Relaxed structures from a DFT study of the reaction O-H* + Ga(NEt2)3 → O-Ga(NEt2)2* + HNEt2 (first ligand exchange) on hydroxylated β-Ga2O3(010), with 5.8 terminal OH and 5.8 bridging OH per nm²

They can include metastable forms and reference structures, such as a clean host or a free molecule. Learned potentials proposed many of the starting structures, and made any amorphous part.

A slab (C12Ga49H62N3O88), relaxed in r2SCAN+rVV10 with the first 64 atoms held:
214
Lattice="11.595 0 0 -2.9132 11.8541 0 0 0 32.5" pbc="T T F"
H 0.086 2.013 6
H 5.876 2.017 6.003
H 3.481 5.823 6.08
H 9.279 5.826 6.08
H 0.776 6.104 6.14
H 6.575 6.106 6.142
H 3.143 9.469 6.338
H 8.938 9.467 6.337
O 2.661 6.245 6.366
O 8.458 6.245 6.366
O -0.102 5.953 6.536
O 5.697 5.956 6.538
O 2.764 10.25 6.752
O 8.56 10.249 6.75
O -0.211 1.915 6.909
O 5.583 1.913 6.912
H -0.789 7.461 7.334
H 5.008 7.463 7.335
H 4.661 0.448 7.402
H 10.461 0.448 7.402
H -1.98 11.414 7.382
H 3.818 11.414 7.382
H 4.384 3.201 7.571
H 10.173 3.206 7.567
Ga 0.117 4.928 8.009
Ga 5.914 4.929 8.009
Ga 2.827 6.977 7.999
Ga 8.624 6.977 8
O 1.466 0.061 8.066
O 7.262 0.062 8.067
O -1.32 7.886 8.054
O 4.476 7.888 8.054
O 1.3 11.826 8.138
O 7.098 11.827 8.137
O 1.547 3.789 8.156
O 7.344 3.789 8.156
O 4.306 3.982 8.152
O 10.102 3.982 8.155
O 1.374 8.075 8.206
O 7.172 8.075 8.206
Ga 1.709 9.922 8.244
Ga 7.506 9.922 8.244
Ga 1.116 1.959 8.26
Ga 6.912 1.959 8.261
Ga 2.921 4.041 9.534
Ga 8.717 4.042 9.535
Ga 4.236 1.048 9.644
Ga 10.034 1.049 9.644
O 2.686 2.036 9.598
O 8.483 2.036 9.598
O 0.06 5.902 9.586
O 5.857 5.903 9.587
O 2.857 5.961 9.554
O 8.654 5.961 9.554
Ga -0.03 7.827 9.558
Ga 5.768 7.827 9.558
O 0.17 9.834 9.603
O 5.967 9.835 9.604
Ga -1.381 10.825 9.586
Ga 4.416 10.825 9.586
O 2.834 9.941 9.747
O 8.632 9.941 9.747
O 0.026 1.931 9.768
O 5.823 1.93 9.769
O 4.148 3.982 11.046
O 9.948 3.981 11.047
O -1.291 7.883 11.043
O 4.506 7.879 11.042
O 7.338 3.847 11.134
O 1.542 3.85 11.131
Ga -0.035 4.84 11.07
Ga 5.761 4.839 11.07
Ga 2.899 7.002 11.074
Ga 8.697 7.004 11.073
O 1.332 8.017 11.142
O 7.127 8.011 11.136
O 4.276 0.047 11.193
O 10.074 0.046 11.186
Ga 1.333 1.869 11.214
Ga 7.127 1.867 11.22
Ga 1.553 9.992 11.213
Ga 7.344 9.99 11.209
O -1.401 11.813 11.153
O 4.395 11.811 11.159
O 2.777 2.055 12.647
Ga 2.981 4.047 12.562
Ga 8.782 4.046 12.561
O 0.047 5.907 12.57
O 5.852 5.897 12.574
O 2.815 5.967 12.596
O 8.622 5.965 12.594
Ga -0.124 7.82 12.569
Ga 5.676 7.811 12.567
O 5.891 9.795 12.643
Ga 4.352 1.06 12.742
Ga 10.15 1.064 12.729
O 0.171 1.924 12.733
O 5.97 1.916 12.745
O 8.573 2.059 12.651
O 0.095 9.802 12.657
O 8.507 9.926 12.738
Ga -1.482 10.806 12.702
Ga 4.325 10.808 12.715
O 2.706 9.946 12.753
O 4.287 4.006 13.991
O 10.086 4.014 13.999
O 4.396 7.838 14.025
O -1.402 7.854 14.035
Ga 0.081 4.894 14.088
Ga 5.873 4.888 14.096
Ga 2.809 6.961 14.145
Ga 8.609 6.959 14.142
O 10.072 0.022 14.242
Ga 1.412 1.898 14.236
Ga 7.219 1.894 14.249
O 1.639 3.921 14.156
O 7.436 3.91 14.172
O 1.252 7.948 14.176
O 7.048 7.933 14.16
Ga 7.246 9.949 14.225
Ga 1.446 9.961 14.234
O -1.435 11.821 14.249
O 4.276 0.034 14.286
O 4.354 11.824 14.266
Ga 3.211 3.997 15.522
Ga 9 3.987 15.513
Ga -0.281 7.846 15.544
Ga 5.512 7.847 15.538
O 0.028 1.982 15.621
O 8.606 2.143 15.594
O 2.778 2.156 15.576
O 0.11 5.944 15.616
O 5.892 5.936 15.624
O 0.072 9.705 15.612
O 5.852 9.693 15.565
O 5.855 1.98 15.66
O 2.864 5.895 15.683
O 8.652 5.89 15.679
O 2.78 9.884 15.718
O 8.552 9.875 15.729
Ga 10.035 1.013 15.811
Ga 4.238 1.081 15.809
Ga -1.402 10.788 15.784
Ga 4.421 10.82 15.819
H -0.033 2.754 16.214
H 5.7 2.816 16.158
H -0.345 5.46 16.345
H 5.455 5.462 16.368
H 3.376 6.379 16.386
H 9.18 6.386 16.368
H 8.027 10.308 16.447
H 2.266 9.991 16.533
O 4.5 3.978 16.866
O 10.302 4.039 16.872
O -1.326 7.519 17.038
O 4.489 7.54 17.048
O 7.393 11.847 17.277
O -1.243 11.529 17.423
O 4.262 0.357 17.492
H 1.674 3.012 17.498
H -1.662 8.298 17.491
O 4.718 11.446 17.457
H 4.246 8.318 17.557
H 6.5 11.617 17.619
H 0.838 0.083 17.702
H 3.328 0.08 17.674
H 4.199 3.517 17.702
H 9.983 4.019 17.779
H 7.102 0.311 17.893
H 8.05 2.396 17.937
H 6.488 3.177 18.088
H 0.704 9.754 18.16
C 1.503 3.354 18.521
H 1.718 4.424 18.586
H 1.751 8.387 18.611
C 7.269 2.673 18.664
H 0.443 3.21 18.747
C 1.201 9.255 18.995
H 8.167 4.59 19.092
H 2.966 10.478 19.055
N 6.7 1.457 19.235
Ga 4.847 1.149 19.343
H 2.131 1.474 19.326
N 3.806 2.739 19.292
C 2.364 2.534 19.475
H 5.237 4.239 19.544
C 7.881 3.683 19.637
H 0.421 8.87 19.655
C 2.148 10.207 19.732
H 8.631 0.923 19.824
H 3.597 4.767 19.771
C 4.286 3.941 19.989
H 4.523 11.527 20.047
H 8.775 3.285 20.121
C 7.597 0.749 20.155
N 1.547 11.425 20.249
H 7.182 3.981 20.42
H 2.063 2.767 20.506
H 2.611 9.649 20.565
H -0.503 11.037 20.7
C 0.474 11.183 21.193
C 4.46 3.818 21.498
C 7.452 1.1 21.632
H 5.163 3.019 21.743
H 0.687 10.237 21.712
H 3.063 1.389 21.766
H 7.638 2.155 21.831
H 4.85 4.752 21.913
H 6.442 0.858 21.969
H 3.517 3.605 22.004
C 3.258 0.426 22.235
H 8.154 0.512 22.231
H 4.176 0.517 22.819
H 2.431 0.217 22.917

A slab (Ga48H32O88), relaxed in r2SCAN+rVV10 with the first 64 atoms held:
168
Lattice="11.595 0 0 -2.9132 11.8541 0 0 0 32.5" pbc="T T F"
H 0.086 2.013 6
H 5.876 2.017 6.003
H 3.481 5.823 6.08
H 9.279 5.826 6.08
H 0.776 6.104 6.14
H 6.575 6.106 6.142
H 3.143 9.469 6.338
H 8.938 9.467 6.337
O 2.661 6.245 6.366
O 8.458 6.245 6.366
O -0.102 5.953 6.536
O 5.697 5.956 6.538
O 2.764 10.25 6.752
O 8.56 10.249 6.75
O -0.211 1.915 6.909
O 5.583 1.913 6.912
H -0.789 7.461 7.334
H 5.008 7.463 7.335
H 4.661 0.448 7.402
H 10.461 0.448 7.402
H -1.98 11.414 7.382
H 3.818 11.414 7.382
H 4.384 3.201 7.571
H 10.173 3.206 7.567
Ga 0.117 4.928 8.009
Ga 5.914 4.929 8.009
Ga 2.827 6.977 7.999
Ga 8.624 6.977 8
O 1.466 0.061 8.066
O 7.262 0.062 8.067
O -1.32 7.886 8.054
O 4.476 7.888 8.054
O 1.3 11.826 8.138
O 7.098 11.827 8.137
O 1.547 3.789 8.156
O 7.344 3.789 8.156
O 4.306 3.982 8.152
O 10.102 3.982 8.155
O 1.374 8.075 8.206
O 7.172 8.075 8.206
Ga 1.709 9.922 8.244
Ga 7.506 9.922 8.244
Ga 1.116 1.959 8.26
Ga 6.912 1.959 8.261
Ga 2.921 4.041 9.534
Ga 8.717 4.042 9.535
Ga 4.236 1.048 9.644
Ga 10.034 1.049 9.644
O 2.686 2.036 9.598
O 8.483 2.036 9.598
O 0.06 5.902 9.586
O 5.857 5.903 9.587
O 2.857 5.961 9.554
O 8.654 5.961 9.554
Ga -0.03 7.827 9.558
Ga 5.768 7.827 9.558
O 0.17 9.834 9.603
O 5.967 9.835 9.604
Ga -1.381 10.825 9.586
Ga 4.416 10.825 9.586
O 2.834 9.941 9.747
O 8.632 9.941 9.747
O 0.026 1.931 9.768
O 5.823 1.93 9.769
O 4.154 3.979 11.045
O -1.291 7.881 11.041
O 4.506 7.888 11.035
O 1.543 3.845 11.129
O 7.339 3.848 11.135
O 9.948 3.983 11.052
Ga -0.033 4.842 11.077
Ga 5.765 4.84 11.074
Ga 2.9 7.012 11.061
Ga 8.696 7.006 11.067
O 1.329 8.013 11.141
O 7.129 8.018 11.136
O 4.272 0.05 11.195
O 10.073 0.052 11.189
Ga 1.332 1.868 11.213
Ga 7.124 1.868 11.221
Ga 1.548 9.995 11.215
Ga 7.341 9.997 11.21
O -1.403 11.813 11.154
O 4.397 11.813 11.159
Ga 2.987 4.044 12.555
Ga 8.783 4.048 12.571
O 0.048 5.894 12.589
O 5.85 5.908 12.574
O 2.815 5.961 12.57
O 8.612 5.965 12.583
Ga -0.125 7.811 12.568
Ga 5.676 7.825 12.555
Ga 10.147 1.07 12.73
O 0.172 1.928 12.739
O 5.972 1.914 12.745
O 2.786 2.051 12.656
O 8.572 2.068 12.658
O 0.094 9.792 12.653
O 5.885 9.811 12.651
O 8.501 9.941 12.742
O 2.695 9.954 12.743
Ga -1.475 10.798 12.701
Ga 4.31 10.818 12.723
Ga 4.361 1.046 12.756
O 4.293 4.027 13.998
O 10.079 4.007 14.021
O 4.379 7.834 13.998
O -1.421 7.857 14.014
O 1.65 3.912 14.14
Ga 0.08 4.873 14.114
Ga 5.876 4.917 14.109
Ga 2.791 6.952 14.107
Ga 8.587 6.974 14.116
O 7.031 7.958 14.148
Ga 1.435 1.881 14.218
O 7.426 3.929 14.181
O 1.236 7.932 14.18
Ga 7.25 9.978 14.23
O -1.408 11.812 14.242
O 4.285 0.027 14.299
O 10.082 0.056 14.264
Ga 7.216 1.907 14.259
Ga 1.438 9.956 14.254
O 4.369 11.837 14.273
Ga 3.195 3.98 15.499
Ga 8.998 4.02 15.544
Ga -0.324 7.833 15.536
Ga 5.479 7.891 15.499
O 0.066 2.021 15.636
O 5.817 2.002 15.615
O 2.774 2.155 15.619
O 8.597 2.177 15.619
O 0.069 5.928 15.642
O 2.825 5.876 15.643
O 5.853 5.993 15.643
O 0.048 9.682 15.611
O 5.88 9.718 15.598
O 2.841 9.852 15.605
O 8.603 5.926 15.654
O 8.556 9.892 15.744
Ga 10.042 1.078 15.821
Ga -1.387 10.808 15.802
Ga 4.422 10.829 15.829
Ga 4.229 1.03 15.863
H 5.772 2.777 16.201
H 2.841 9.119 16.241
H -0.426 5.43 16.347
H 9.144 6.434 16.33
H 5.389 5.508 16.365
H 3.291 6.364 16.364
H 8.009 10.32 16.444
H 0.553 2.049 16.471
O 4.475 4.085 16.884
O 4.21 7.774 16.89
O 10.168 4.148 16.991
O -1.415 7.538 17.014
O 10.254 0.027 17.279
H -1.873 8.33 17.31
O -1.323 11.683 17.376
O 4.451 0.314 17.484
O 4.534 11.556 17.462
H 6.577 0.024 17.743
H 4.214 3.744 17.743
H -2.217 11.81 17.724
H 6.473 11.76 17.703
H 3.595 0.027 17.833
H 9.769 4.483 17.799
H 4.487 8.072 17.76

A slab (C8Ga49H51N2O88), relaxed in r2SCAN+rVV10 with the first 64 atoms held:
198
Lattice="11.595 0 0 -2.9132 11.8541 0 0 0 32.5" pbc="T T F"
H 0.086 2.013 6
H 5.876 2.017 6.003
H 3.481 5.823 6.08
H 9.279 5.826 6.08
H 0.776 6.104 6.14
H 6.575 6.106 6.142
H 3.143 9.469 6.338
H 8.938 9.467 6.337
O 2.661 6.245 6.366
O 8.458 6.245 6.366
O -0.102 5.953 6.536
O 5.697 5.956 6.537
O 2.764 10.25 6.752
O 8.56 10.249 6.751
O -0.211 1.915 6.909
O 5.583 1.913 6.912
H -0.789 7.461 7.335
H 5.008 7.463 7.335
H 4.661 0.448 7.402
H 10.461 0.448 7.402
H -1.98 11.414 7.382
H 3.818 11.414 7.382
H 4.384 3.201 7.571
H 10.173 3.206 7.567
Ga 0.117 4.928 8.009
Ga 5.914 4.929 8.009
Ga 2.827 6.977 7.999
Ga 8.624 6.977 8
O 1.466 0.061 8.066
O 7.263 0.061 8.067
O -1.32 7.886 8.054
O 4.477 7.888 8.054
O 1.3 11.826 8.139
O 7.098 11.827 8.137
O 1.547 3.789 8.156
O 7.344 3.789 8.156
O 4.306 3.982 8.152
O 10.102 3.982 8.155
O 1.374 8.075 8.207
O 7.172 8.075 8.207
Ga 1.709 9.922 8.244
Ga 7.506 9.922 8.244
Ga 1.116 1.959 8.26
Ga 6.912 1.959 8.261
Ga 2.921 4.041 9.534
Ga 8.717 4.042 9.535
Ga 4.236 1.048 9.645
Ga 10.034 1.049 9.644
O 2.686 2.036 9.598
O 8.483 2.036 9.598
O 0.06 5.902 9.586
O 5.857 5.903 9.587
O 2.857 5.961 9.554
O 8.654 5.961 9.555
Ga -0.029 7.827 9.558
Ga 5.768 7.827 9.558
O 0.17 9.835 9.603
O 5.967 9.835 9.604
Ga -1.381 10.825 9.586
Ga 4.416 10.825 9.586
O 2.834 9.941 9.747
O 8.632 9.941 9.747
O 0.026 1.931 9.768
O 5.823 1.93 9.769
O -1.293 7.87 11.039
O 4.512 7.882 11.045
O 7.343 3.849 11.133
O 1.537 3.856 11.132
O 4.145 3.985 11.054
O 9.949 3.982 11.058
Ga 5.765 4.833 11.068
Ga -0.038 4.852 11.083
Ga 2.903 7.013 11.062
Ga 8.699 6.98 11.099
O 1.328 8.011 11.134
O 7.135 8.002 11.142
O 10.075 0.039 11.18
O 4.27 0.052 11.188
Ga 1.323 1.878 11.215
Ga 7.13 1.871 11.215
Ga 1.546 9.994 11.21
Ga 7.355 9.981 11.211
O -1.406 11.823 11.15
O 4.4 11.812 11.156
O 8.57 2.054 12.639
Ga 8.793 4.036 12.581
Ga 2.965 4.066 12.561
O 0.021 5.894 12.602
O 5.847 5.894 12.571
O 8.622 5.948 12.628
O 2.8 5.978 12.584
Ga -0.125 7.819 12.56
Ga 5.694 7.805 12.567
O 0.099 9.809 12.63
Ga 4.342 1.079 12.722
Ga 10.143 1.053 12.72
O 0.151 1.944 12.736
O 5.964 1.922 12.734
O 2.765 2.081 12.656
O 5.901 9.782 12.651
O 2.716 9.936 12.734
O 8.514 9.932 12.739
Ga -1.473 10.807 12.696
Ga 4.332 10.793 12.699
O 4.249 4.047 14.018
O 4.413 7.817 14.028
O -1.415 7.881 13.999
O 10.056 3.955 14.085
Ga 0.01 4.89 14.141
Ga 5.851 4.902 14.1
Ga 2.802 6.987 14.115
O 10.091 0.005 14.23
O 4.282 0.055 14.247
Ga 1.398 1.919 14.223
Ga 7.206 1.856 14.235
O 1.599 3.934 14.185
O 7.38 3.882 14.164
Ga 8.635 6.908 14.223
O 7.077 7.931 14.188
O 1.264 7.996 14.15
Ga 7.256 9.93 14.228
Ga 1.462 9.989 14.221
O -1.422 11.847 14.224
O 4.363 11.797 14.25
O 8.608 2.101 15.539
Ga 3.161 4 15.53
Ga 8.805 4.004 15.532
Ga -0.316 7.915 15.495
O 5.834 1.961 15.648
O 2.768 2.161 15.613
O 5.944 5.944 15.637
O 0.131 6.03 15.627
Ga 5.528 7.835 15.552
O 5.851 9.683 15.592
O 0.05 9.759 15.563
O 0.075 1.99 15.712
O 2.762 5.923 15.691
O 8.859 5.883 15.702
Ga 4.213 1.049 15.813
Ga 10.048 1.03 15.774
O 2.744 9.908 15.751
O 8.559 9.925 15.775
Ga 4.408 10.796 15.811
Ga -1.391 10.862 15.787
H 1.042 5.944 15.982
H 5.811 2.731 16.243
H 3.352 6.46 16.347
H 5.497 5.452 16.368
H 0.628 1.683 16.459
H 2.207 10.326 16.465
H 8.004 10.381 16.46
H 9.428 8.503 16.839
O 4.488 4.056 16.853
O 4.325 7.489 16.946
O -1.432 7.89 17.001
O 1.532 0.018 17.294
O 4.406 0.006 17.275
O 10.233 0.015 17.263
H -0.144 3.951 17.281
H 3.867 8.257 17.301
O 8.904 4.108 17.391
H 7.407 8.185 17.354
O 4.592 11.529 17.442
Ga 9.469 6.077 17.638
H 6.429 11.715 17.635
H 6.707 0.132 17.733
H 0.633 11.742 17.708
H 4.228 4.117 17.777
H -2.206 11.742 17.786
H 9.217 3.367 17.916
H 1.308 4.706 17.894
H 0.995 7.92 17.894
C 0.265 4.434 18.173
H 2.101 6.635 18.435
C 7.365 7.929 18.429
N -0.521 5.597 18.484
H 6.492 4.388 18.661
N 8.051 6.684 18.655
H 6.294 7.825 18.651
C 1.308 7.316 18.754
H 0.978 2.542 18.984
H 8.962 9.309 18.961
H 5.493 5.788 19.092
H 7.334 10.017 19.076
C 7.921 9.109 19.232
C 0.351 3.388 19.287
C 6.28 5.116 19.447
C 0.113 6.565 19.356
H -0.643 3.008 19.538
H 1.746 7.999 19.487
H -0.643 7.296 19.658
C 7.555 5.903 19.766
H 8.336 5.2 20.079
H 0.778 3.81 20.199
H 5.906 4.586 20.329
H 0.453 6.084 20.287
H 7.902 8.872 20.298
H 7.368 6.547 20.639

A slab (C8Ga49H51N2O88), relaxed in r2SCAN+rVV10 with the first 64 atoms held:
198
Lattice="11.595 0 0 -2.9132 11.8541 0 0 0 32.5" pbc="T T F"
H 0.086 2.013 6
H 5.876 2.017 6.003
H 3.481 5.823 6.08
H 9.279 5.826 6.08
H 0.776 6.104 6.14
H 6.575 6.106 6.142
H 3.143 9.469 6.338
H 8.938 9.467 6.337
O 2.661 6.245 6.366
O 8.458 6.245 6.366
O -0.102 5.953 6.536
O 5.697 5.956 6.537
O 2.764 10.25 6.752
O 8.56 10.249 6.751
O -0.211 1.915 6.909
O 5.583 1.913 6.912
H -0.789 7.461 7.335
H 5.008 7.463 7.335
H 4.661 0.448 7.402
H 10.461 0.448 7.402
H -1.98 11.414 7.382
H 3.818 11.414 7.382
H 4.384 3.201 7.571
H 10.173 3.206 7.567
Ga 0.117 4.928 8.009
Ga 5.914 4.929 8.009
Ga 2.827 6.977 7.999
Ga 8.624 6.977 8
O 1.466 0.061 8.066
O 7.263 0.061 8.067
O -1.32 7.886 8.054
O 4.477 7.888 8.054
O 1.3 11.826 8.139
O 7.098 11.827 8.137
O 1.547 3.789 8.156
O 7.344 3.789 8.156
O 4.306 3.982 8.152
O 10.102 3.982 8.155
O 1.374 8.075 8.207
O 7.172 8.075 8.207
Ga 1.709 9.922 8.244
Ga 7.506 9.922 8.244
Ga 1.116 1.959 8.26
Ga 6.912 1.959 8.261
Ga 2.921 4.041 9.534
Ga 8.717 4.042 9.535
Ga 4.236 1.048 9.645
Ga 10.034 1.049 9.644
O 2.686 2.036 9.598
O 8.483 2.036 9.598
O 0.06 5.902 9.586
O 5.857 5.903 9.587
O 2.857 5.961 9.554
O 8.654 5.961 9.555
Ga -0.029 7.827 9.558
Ga 5.768 7.827 9.558
O 0.17 9.835 9.603
O 5.967 9.835 9.604
Ga -1.381 10.825 9.586
Ga 4.416 10.825 9.586
O 2.834 9.941 9.747
O 8.632 9.941 9.747
O 0.026 1.931 9.768
O 5.823 1.93 9.769
O -1.296 7.873 11.036
O 4.513 7.882 11.046
O 7.342 3.848 11.13
O 1.537 3.854 11.132
O 4.146 3.984 11.053
O 9.949 3.979 11.052
Ga -0.039 4.848 11.078
Ga 5.765 4.833 11.067
Ga 2.904 7.012 11.065
Ga 8.698 6.981 11.099
O 1.329 8.011 11.135
O 7.135 8.006 11.144
O 10.074 0.04 11.183
O 4.272 0.051 11.187
Ga 1.323 1.875 11.214
Ga 7.13 1.869 11.216
Ga 1.547 9.994 11.21
Ga 7.355 9.984 11.214
O -1.404 11.821 11.152
O 4.399 11.811 11.157
O 8.569 2.05 12.642
Ga 8.789 4.035 12.572
Ga 2.969 4.063 12.56
O 0.027 5.896 12.592
O 5.849 5.895 12.57
O 8.624 5.948 12.625
O 2.802 5.976 12.586
Ga -0.129 7.82 12.555
Ga 5.694 7.807 12.57
O 0.099 9.806 12.631
Ga 4.345 1.079 12.721
Ga 10.143 1.05 12.728
O 0.155 1.934 12.736
O 5.964 1.926 12.734
O 2.768 2.077 12.656
O 5.901 9.786 12.658
O 2.717 9.938 12.737
O 8.51 9.943 12.747
Ga -1.472 10.808 12.7
Ga 4.332 10.799 12.705
O 10.074 3.941 14.046
O 4.257 4.045 14.017
O 4.411 7.817 14.028
O -1.416 7.875 13.997
Ga 0.023 4.88 14.121
Ga 5.862 4.9 14.097
Ga 2.804 6.978 14.122
O 4.281 0.056 14.245
Ga 1.399 1.912 14.224
Ga 7.202 1.869 14.24
O 1.609 3.929 14.175
O 7.394 3.886 14.157
Ga 8.634 6.897 14.229
O 7.077 7.928 14.191
O 1.267 7.992 14.157
Ga 7.254 9.937 14.237
Ga 1.466 9.991 14.221
O -1.423 11.842 14.232
O 10.084 0.021 14.252
O 4.362 11.806 14.255
Ga 3.166 3.999 15.524
Ga 8.876 4.006 15.513
Ga -0.3 7.919 15.48
O 5.82 1.972 15.645
O 8.581 2.122 15.573
O 2.766 2.163 15.619
O 5.928 5.935 15.638
O 0.1 6.012 15.616
Ga 5.528 7.832 15.551
O 5.852 9.683 15.599
O 0.054 9.763 15.559
O 0.075 2.008 15.701
O 2.753 5.911 15.696
O 8.85 5.868 15.709
Ga 4.208 1.043 15.812
Ga 10.042 1.06 15.795
O 2.749 9.914 15.753
O 8.555 9.911 15.782
Ga 4.414 10.803 15.815
Ga -1.395 10.855 15.796
H 0.979 5.909 16.033
H 5.769 2.755 16.222
H 3.342 6.449 16.348
H 5.47 5.444 16.363
H 0.62 1.745 16.466
H 2.21 10.331 16.468
H 8.003 10.364 16.47
H 9.399 8.446 16.799
O 4.487 4.059 16.86
O 4.307 7.504 16.935
O -1.422 7.889 16.984
H 7.401 7.762 17.239
H 3.824 8.277 17.246
O 4.407 0.008 17.278
O 10.246 0.028 17.272
O 9.583 4.042 17.252
O -1.369 11.847 17.31
H 0.436 4.161 17.446
O 4.592 11.55 17.441
Ga 9.702 6.042 17.637
H 6.696 0.133 17.731
H 0.634 11.734 17.708
H 6.45 11.729 17.658
H 4.205 4.031 17.778
H -2.213 11.763 17.777
H 9.267 3.419 17.91
H 1.034 8.275 17.884
H 1.697 5.012 18.338
C 7.334 7.552 18.325
C 0.638 4.687 18.387
N -0.231 5.834 18.489
H 2.234 7.114 18.498
H 6.283 7.288 18.498
H 6.892 4.004 18.58
N 8.201 6.447 18.641
C 1.379 7.735 18.773
H 6.934 9.636 18.824
H 8.658 9.193 18.866
H 5.74 5.24 19.093
C 7.643 8.845 19.083
H 1.216 2.846 19.401
C 6.619 4.67 19.405
C 0.243 6.889 19.36
H -0.501 3.258 19.547
C 0.51 3.673 19.525
H 1.733 8.481 19.491
H -0.597 7.548 19.601
C 7.779 5.613 19.74
H 8.639 5.02 20.075
H 7.582 8.674 20.159
H 6.337 4.058 20.267
H 0.587 6.477 20.322
H 0.7 4.138 20.494
H 7.49 6.225 20.61

A slab (C8Ga49H51N2O88), relaxed in r2SCAN+rVV10 with the first 64 atoms held:
198
Lattice="11.595 0 0 -2.9132 11.8541 0 0 0 32.5" pbc="T T F"
H 0.086 2.013 6
H 5.876 2.017 6.003
H 3.481 5.823 6.08
H 9.279 5.826 6.08
H 0.776 6.104 6.14
H 6.575 6.106 6.142
H 3.143 9.469 6.338
H 8.938 9.467 6.337
O 2.661 6.245 6.366
O 8.458 6.245 6.366
O -0.102 5.953 6.536
O 5.697 5.956 6.537
O 2.764 10.25 6.752
O 8.56 10.249 6.751
O -0.211 1.915 6.909
O 5.583 1.913 6.912
H -0.789 7.461 7.335
H 5.008 7.463 7.335
H 4.661 0.448 7.402
H 10.461 0.448 7.402
H -1.98 11.414 7.382
H 3.818 11.414 7.382
H 4.384 3.201 7.571
H 10.173 3.206 7.567
Ga 0.117 4.928 8.009
Ga 5.914 4.929 8.009
Ga 2.827 6.977 7.999
Ga 8.624 6.977 8
O 1.466 0.061 8.066
O 7.263 0.061 8.067
O -1.32 7.886 8.054
O 4.477 7.888 8.054
O 1.3 11.826 8.139
O 7.098 11.827 8.137
O 1.547 3.789 8.156
O 7.344 3.789 8.156
O 4.306 3.982 8.152
O 10.102 3.982 8.155
O 1.374 8.075 8.207
O 7.172 8.075 8.207
Ga 1.709 9.922 8.244
Ga 7.506 9.922 8.244
Ga 1.116 1.959 8.26
Ga 6.912 1.959 8.261
Ga 2.921 4.041 9.534
Ga 8.717 4.042 9.535
Ga 4.236 1.048 9.645
Ga 10.034 1.049 9.644
O 2.686 2.036 9.598
O 8.483 2.036 9.598
O 0.06 5.902 9.586
O 5.857 5.903 9.587
O 2.857 5.961 9.554
O 8.654 5.961 9.555
Ga -0.029 7.827 9.558
Ga 5.768 7.827 9.558
O 0.17 9.835 9.603
O 5.967 9.835 9.604
Ga -1.381 10.825 9.586
Ga 4.416 10.825 9.586
O 2.834 9.941 9.747
O 8.632 9.941 9.747
O 0.026 1.931 9.768
O 5.823 1.93 9.769
O -1.291 7.869 11.041
O 4.511 7.885 11.043
O 7.342 3.848 11.133
O 1.537 3.857 11.132
O 4.145 3.985 11.054
O 9.949 3.982 11.059
Ga 5.764 4.833 11.067
Ga -0.038 4.855 11.086
Ga 2.903 7.013 11.062
Ga 8.7 6.982 11.096
O 1.328 8.01 11.135
O 7.135 8.004 11.141
O 10.075 0.04 11.181
O 4.27 0.051 11.187
Ga 1.323 1.878 11.215
Ga 7.128 1.871 11.215
Ga 1.546 9.993 11.21
Ga 7.354 9.983 11.21
O -1.407 11.823 11.151
O 4.4 11.812 11.155
O 8.57 2.054 12.642
Ga 8.795 4.036 12.581
Ga 2.962 4.066 12.561
O 0.017 5.889 12.61
O 5.846 5.898 12.568
O 8.619 5.949 12.624
O 2.8 5.978 12.584
Ga -0.12 7.817 12.563
Ga 5.692 7.809 12.565
O 0.1 9.809 12.632
O 5.901 9.785 12.65
Ga 4.34 1.075 12.724
Ga 10.144 1.056 12.72
O 0.151 1.947 12.738
O 5.963 1.916 12.735
O 2.765 2.08 12.654
O 2.716 9.933 12.734
O 8.514 9.935 12.739
Ga -1.472 10.807 12.696
Ga 4.33 10.793 12.698
O 4.246 4.045 14.016
O 4.413 7.817 14.027
O -1.414 7.888 13.998
O 10.041 3.959 14.098
Ga 5.842 4.906 14.095
Ga 2.801 6.986 14.116
O 1.262 7.993 14.15
O 4.284 0.047 14.248
O 10.095 0.012 14.233
Ga 1.402 1.922 14.223
Ga 7.208 1.852 14.234
O 1.598 3.935 14.189
O 7.368 3.879 14.153
Ga 0.002 4.885 14.154
Ga 8.634 6.92 14.209
O 7.078 7.938 14.185
Ga 7.257 9.937 14.226
Ga 1.46 9.98 14.222
O -1.419 11.848 14.224
O 4.367 11.796 14.25
O 8.613 2.104 15.547
Ga 3.17 3.995 15.535
Ga 8.755 4.013 15.528
Ga 5.528 7.837 15.547
Ga -0.33 7.905 15.505
O 5.842 1.958 15.648
O 2.779 2.154 15.602
O 0.134 6.029 15.639
O 5.958 5.951 15.627
O 0.05 9.748 15.575
O 5.853 9.685 15.589
O 0.08 2.007 15.719
O 2.774 5.924 15.693
O 8.87 5.892 15.685
O 2.748 9.902 15.749
Ga 4.222 1.044 15.811
Ga 10.058 1.039 15.776
O 8.561 9.935 15.774
Ga 4.409 10.795 15.81
Ga -1.383 10.864 15.786
H 1.047 5.954 15.99
H 5.817 2.731 16.241
H 3.362 6.456 16.349
H 5.536 5.459 16.371
H 0.636 1.7 16.463
H 2.209 10.317 16.465
H 8.007 10.405 16.453
O 4.505 4.046 16.848
H 9.412 8.526 16.836
O 4.349 7.491 16.958
O -1.473 7.883 16.999
H 1.341 4.17 17.217
O 1.539 0.021 17.294
O 4.414 0.006 17.278
O 10.236 0.006 17.258
H 3.902 8.262 17.321
O 8.54 4.163 17.375
H 7.372 8.433 17.442
O 4.586 11.531 17.442
Ga 9.306 6.112 17.617
H 6.433 11.704 17.629
H 6.689 0.111 17.734
H 0.639 11.742 17.707
H 4.231 4.135 17.766
H -2.193 11.733 17.79
H 8.66 3.377 17.914
H 0.846 7.935 17.929
H 10.717 3.541 18.087
C 1.205 3.923 18.277
H 1.444 2.864 18.413
H 1.917 6.601 18.402
N -0.699 5.57 18.472
C 7.354 8.118 18.497
N 7.896 6.787 18.61
C -0.249 4.217 18.672
H 6.237 4.569 18.757
C 1.148 7.288 18.759
H 6.288 8.116 18.768
H 1.913 4.51 18.865
H 9.117 9.283 19.018
H 5.341 6.032 19.196
C -0.069 6.549 19.338
C 8.075 9.18 19.334
H 7.585 10.154 19.253
C 6.105 5.325 19.534
H 1.602 7.935 19.517
H -0.805 7.308 19.631
H -0.36 3.912 19.73
C 7.437 6.042 19.765
H 8.196 5.3 20.041
H 0.244 6.055 20.272
H 5.747 4.838 20.447
H 8.08 8.892 20.387
H 7.342 6.704 20.639
